{"formula": "Sn3CdO4", "sg": "Pmm2, no. 25", "xc": "PBE+D3(BJ)", "volume [Å³/atom]": 17}